Simulation summary

1. ZrGeSi2O8 (space group Pm): LAK (remark: doubtful: it includes the strain energy of another functional's geometry) E_form -2.7 eV/atom
2. SnSe (space group I4/mmm): RPA@r2SCAN (remark: doubtful: it includes the strain energy of another functional's geometry) E_form -0.4 eV/atom [experiment: SnSe (Pnma): formation enthalpy = -88.7 kJ/mol (298.15 K)]
3. Ni3Co4 (space group I4/mmm): r2SCAN (remark: doubtful: it includes the strain energy of another functional's geometry) E_form 0.1 eV/atom
4. Mn2CuAu3 (space group Cmmm): PET-OMat-S (machine-learned potential) (remark: doubtful: it relaxed to a cell whose proportions differ from the given one's by over 8%) E_form -0.1 eV/atom
5. CrFe5Al4 (space group P4/mmm): LDA E_form -0.4 eV/atom
6. Ni12Ag3Sn (space group P4/mmm): TM (remark: doubtful: it includes the strain energy of another functional's geometry) E_form 0.1 eV/atom
7. TaW3S5Te3 (space group Pm): r2SCAN+D3(BJ) E_form -0.7 eV/atom
8. NiRu6Al (space group P4/mmm): HSE06 E_form 0.0 eV/atom
9. Pt2Li3 (space group I4/mmm): PBEsol E_form -0.4 eV/atom
10. HfZrVSe6 (space group R3): MACE-MPA-0 (machine-learned potential) (remark: doubtful: it includes the strain energy of another functional's geometry) E_form -1.1 eV/atom
11. NbO (space group P-6m2): HSE06 (remark: doubtful: it includes the strain energy of another functional's geometry) E_form -1.5 eV/atom [experiment: NbO (Pm-3m): formation enthalpy = -406 kJ/mol, or -2.1 eV/atom (298 K)]
12. CrTe5 (space group Cmmm): PBEsol E_form 0.0 eV/atom
13. Sr2UCdO6 (space group Fm-3m): PBEsol E_form -2.6 eV/atom
14. LaCuS3 (space group R-3c): AM05 E_form -1.1 eV/atom
15. SrAg2Sn2 (space group P4/nmm): HSE06 E_form -0.3 eV/atom
16. Co3Cu5 (space group P4mm): rev-vdW-DF2 (remark: doubtful: it includes the strain energy of another functional's geometry) E_form 0.1 eV/atom